[HISS] SrI2 (strontium iodide) (Pbca): calculated minimum direct band gap = 5.274 eV
[r²SCAN] ordered HgS0.75Se0.25 (P3m1): calculated electronic gap between occupied and empty levels = 0.000 eV
[r²SCAN+rVV10] Gd2S3-type Y2O3 (Pnma), (001) surface, 6.4 Å film: E_vac − E_VBM = 7.61 eV
[r²SCAN+rVV10] Tl5InS4 (C2/m): ΔEf = -0.55 eV atom⁻¹
[HSE] MgLaGa2Al (I-4m2): mean density of states in a window of roughly ±0.2 eV centred on EF = 0.403 states/eV per atom
[BEEF-vdW] Nb-W-Mo compound NbWMo2 (Fm-3m), neutral Mo_{W} defect, 32-atom simulation cell: mean density of states in a window of roughly ±0.4 eV centred on EF = 0.514 states/eV per atom
[SevenNet-0 (machine-learned potential)] Hf6TiMnPd4 (I4mm) (remark: not the ground state): average volume per atom = 18.5 Å^3/atom
[r²SCAN] AsCa2MgSb (Cmc21), (100)-oriented surface, film 4.4 angstroms in thickness: calculated minimum direct band gap = 0.775 eV
[r²SCAN] Ti-Ni-Al compound Ti2NiAl (I4/mmm), (100)-oriented surface, film 6.2 angstroms in thickness: avg. NN distance rNN = 2.525 Å, slab thickness between the outermost nuclei = 4.046 Å, min. internuclear distance = 2.424 Å
[HISS] EuCdSn (P63mc), (10-10) surface, 8.5 Å film: total magnetic moment per atom = 2.48 μ_B/atom
[rev-vdW-DF2] α-As2Se3: calculated largest Eg near the Fermi energy = 1.228 eV, calculated electronic gap between occupied and empty levels = 1.228 eV; vs lab value: optical gap = 2.0 eV (monoclinic, single crystal, 10 K, direct-transition fit to absorption edge)
[optB86b-vdW] BiP2Sc3 (P63/mmc), Hf_{Sc} defect (3-fold site), 1 of 18 replaced: mean density of states in a window of roughly ±0.4 eV centred on EF = 0.406 states/eV per atom